Calculated properties

In experiments on PrSr2SbO6 (tetragonal), the static permittivity is 11 (at 1 MHz). When PrSr2SbO6 (P21/c) is calculated with r2SCAN, the static εr is 17.5.

When Sn9TiO20 (C2/m) is calculated with r2SCAN, the optical permittivity ε_opt is 4.32, the phonon contribution to the static permittivity is 10.4, the n is 2.08, the birefringence is 0.120, the normal-incidence reflectance below the band gap is 0.123 and the optical polarizability is 44.9 Å³ per formula unit.

We ran r²SCAN + spin-orbit coupling on electron carriers in Al8C3N4 (R-3m) (remark: The undoped crystal's own electrons and holes change the coefficient by 10 μV/K or more up to 10²¹ per cm³ at 300 K, up to 10²¹ at 600 K and up to 10²¹ at 900 K, and the second set's often at heavier doping and lower temperature too. Those values hang on the overlap, and on giving electrons and holes the same relaxation time. r2SCAN can close a real gap. HSE06 gives these bands no gap) and found that its thermopower at 300 K for a doping level of 1e+18 cm⁻³ is 0 μV K⁻¹, its thermopower at 300 K for a doping level of 1e+19 cm⁻³ is 0 μV K⁻¹, its thermopower at 300 K for a doping level of 1e+20 cm⁻³ is 0 μV K⁻¹ and its thermopower at 300 K for a doping level of 1e+21 cm⁻³ is 0 μV K⁻¹.

We ran r2SCAN on HfZnF6 (Fm-3m) and found that its first-neighbor distance r(Hf–F) is 2.00 Å and its first-neighbor distance r(Zn–F) is 2.02 Å.

When CuCaF4 (I4/mcm) (at T = 600 K) is calculated with r2SCAN, the third-order anharmonic force in classically sampled thermal configurations as a percent of the harmonic force is 28, the percentage contribution of four-phonon processes to the scattering of heat-carrying phonons is 16 and the percentage contribution of tunneling to thermal conductivity is 23.

When MnP4 (Cc) is calculated with r2SCAN, the lattice vibrational free energy at 50 K is 64 meV per atom, the lattice vibrational free energy at 100 K is 63 meV per atom, the lattice vibrational free energy at 200 K is 57 meV per atom, the lattice vibrational free energy at 298 K is 44 meV per atom, the lattice vibrational free energy at 600 K is -35 meV per atom and the lattice vibrational free energy at 1000 K is -195 meV per atom.

When holes in the valence band of IrBiCa2O8 (Cmmm) is calculated with HSE06 + spin-orbit coupling, the maximum power factor divided by relaxation time at 300 K is 15 ×10¹⁰ W/(m K² s), the maximum power factor divided by relaxation time at 600 K is 30 ×10¹⁰ W/(m K² s) and the maximum power factor divided by relaxation time at 900 K is 38 ×10¹⁰ W/(m K² s).

We ran r²SCAN+rVV10 on BiCuSr (P63/mmc) and found that its centroid of the phonon DOS is 101 cm^-1, its Debye temperature from the mean phonon frequency is 195 K, its largest gap in the phonon spectrum is 0 cm^-1, its zero-point energy is 18.9 meV per atom and its heat capacity per unit mass at constant volume and 298 K is 0.203 kJ/(kg K).

When Ga3SiCN3 (Pm) is calculated with r2SCAN, the Froehlich coupling parameter of the electron polaron is 0.483, the polaronic binding energy of a conduction electron is 46 meV, the polaron effective mass m*p (electron) is 0.28 m_e, the hole Fröhlich parameter αh is 0.960, the polaronic binding energy of a hole is 93 meV and the hole polaron effective mass is 1.1 m_e.

When ScVO4 (scandium vanadate) (C2/m) is calculated with r2SCAN (remark: has imaginary modes), the phonon ω_min (imaginary modes negative) is -201 cm^-1, the upper limit of the phonon spectrum is 1045 cm^-1 and the ωLO,max at Γ is 1045 cm^-1.

We ran r²SCAN and HSE06 on HfPd2F8 (C2/m) and found that its position of the strongest infrared absorption band is 449 cm^-1, its maximum IR mode intensity is 1095 km/mol, its total infrared absorption intensity is 3555 km/mol and its highest polar LO phonon frequency is 603 cm^-1.

When holes in the valence band of SnAlInF6 (Cm) is calculated with r²SCAN + spin-orbit coupling, the maximum power factor divided by relaxation time at 300 K is 17 ×10¹⁰ W/(m K² s), the maximum power factor divided by relaxation time at 600 K is 18 ×10¹⁰ W/(m K² s) and the maximum power factor divided by relaxation time at 900 K is 16 ×10¹⁰ W/(m K² s).